Calculated properties

According to HSE03, In2GaAlSb3As (Pmm2) (remark: doubtful: it includes the strain energy of another functional's geometry) has a ΔH_mix relative to In2GaAlSb4 (Pmm2) and In2GaAlAs4 (Pmm2) of 24.10 meV per atom.